Calculated properties

When a short-circuited metal-insulator-metal stack (metal: Rh(110), insulator: wurtzite Al₀.₆₇Sc₀.₃₃N(0001)) (8 cation planes thick, ordered alloy with zigzag chains of the rarer cation, fcc Rh strained to fit the film, abrupt single-domain model) is calculated with r2SCAN+rVV10 (remark: the same calculation in HSE06 missed its lab check; the electrode is strained by up to 5.0%), the Φ_n (P pointing away from the interface) is 1.93 eV, the Schottky barrier for electrons Φ_Bn (P toward the contact) is 0.99 eV, the hole barrier height for polarization directed away from the interface is 1.11 eV and the p-type Schottky barrier with polarisation pointing towards the interface is 2.06 eV.
We ran PBEsol ΔSCF on r2SCAN+rVV10 geometries on a Ta atom (in C6H21HfN3O4Ta; bonded to 4 O, and to 2 O of the surface) of the adsorbed product of the step Ta-O-H* + Hf(NMe2)4 → Ta-O-Hf(NMe2)3* + HNMe2 (earlier: TaCl5 binds at O-H and loses Cl as HCl, then H2O replaces the grafted group's Cl with OH, releasing HCl (four times)) on α-cristobalite SiO2(101) with 4.9 single silanols per nm² (coverage 0.61 per nm²) (remark: its lab check passed, but had no case like this; its calibration, in a metal, may not carry over; the product may have lower forms; less sure, as electrons probably drifted into a level that the hole pulls down; less sure for a transition metal in a compound) and found that its Ta 4f7/2 core ionization energy (relative to the vacuum level of the surface with no adsorbate, calibrated using one experimental peak) is 31.19 eV.
When ion-pair production in the gas phase (e + InHFCl → InFCl⁺ + H⁻ + e) is calculated with ωB97M-V//ωB97X-D3(BJ) (remark: not checked against measurements), the thermodynamic threshold (T = 0 K) is 10.64 eV.
We ran HSE on a substitutional germanium atom neighboring a substitutional nitrogen atom in Si (in its lowest form at each charge) and found that its (0/-) level relative to the valence band maximum is 0.87 eV, its pressure coefficient of the (0/-1) charge transition level with respect to the valence band edge is -17 meV/GPa and its pressure derivative of the (0/-1) level depth below the conduction-band minimum is -1 meV/GPa.
When w-GaN:Sc with Sc at 8.33% of cation sites ((0001) film at +3% biaxial strain, one quasi-random Ga44Sc4N48 cell, uniform polarization reversal through the layered hexagonal structure) is calculated with GGA-PBEsol (remark: not checked against measurements), the activation barrier for ferroelectric switching is 348.8 meV per formula unit and the energy difference between the reversed and initial states at fixed dopant positions is 0.0 meV per formula unit.
When a Cl atom (in Cl3Hf; bonded to Hf; Cl-Hf 2.42 Å) of the adsorbed product of the step O-H* + HfCl4 → O-HfCl3* + HCl on a-Al₂O₃ (7.2 OH/nm²) (coverage 0.90 per nm²) is calculated with r2SCAN ΔSCF on r2SCAN+rVV10 geometries (remark: not checked against measurements; one small patch, and a learned potential made the glass; the surface is metastable, as it has a lower form; the product may have lower forms), the Cl 2p3/2 binding energy minus that of Cl bonded to Hf in gaseous HfCl₄ is -2.44 eV, the initial-state component of the Cl 2p3/2 binding energy shift with respect to Cl bound to Hf in gaseous HfCl₄ is -1.50 eV and the final-state term of ΔBE(Cl 2p3/2) vs. gas-phase HfCl₄ (reference Cl bonded to Hf) is -0.94 eV.
We ran r2SCAN+rVV10 on wurtzite AlN with Be on 8.33% of the cation sites and Hf on 8.33% of the cation sites (stress-free, one quasi-random Al40Be4Hf4N48 cell) (remark: not checked against measurements) and found that its lattice parameter a is 3.133 Å and its unit-cell edge c is 4.946 Å.
We ran r2SCAN+rVV10 on w-Ga₀.₇₅Sc₀.₂₅N:B with B at 8.33% of cation sites (stress-free, one quasi-random Ga32Sc12B4N48 cell, uniform polarization reversal through the layered hexagonal structure) and found that its half the switched polarization along c is 126.4 μC/cm², its mean anion displacement relative to the cations is 1.226 Å and its effective charge of an anion over its travel is -3.01 e.
When monoclinic ZrO₂ (P21/c) alloyed with Ce at 12.5% of the metal sites (stress-free, one quasi-random Zr28Ce4O64 cell) is calculated with GGA-PBEsol, the pseudocubic short-axis length is 5.194 Å, the intermediate edge length of the pseudocubic cell is 5.236 Å and the longest pseudocubic lattice constant is 5.357 Å.
When the reaction cyclo[C(CHCH)CHCHCHCHCH]* → cyclo[C(CHC)CHCHCHCHCH]* + H* on Ru(0001) is calculated with RPBE//rev-vdW-DF2 (remark: not checked against measurements), the reaction energy with each species adsorbed separately is -0.23 eV.
We ran HSE06-D3//r2SCAN+rVV10 on H2O adsorbed on fluorinated anatase TiO2(001), with 4.7 terminal F per nm² (coverage 0.78 per nm², intact) (remark: not checked against measurements; the real surface's reconstruction is left out) and found that its adsorption energy, defined as E(adsorbate/surface) − E(surface) − E(free adsorbate) is -0.78 eV.
When Sb on In's site in In3AlAs4 [P-43m] (an ordered alloy) is calculated with HSE, the PL band width W(300 K) for hole capture by the +1 state is 0.25 eV.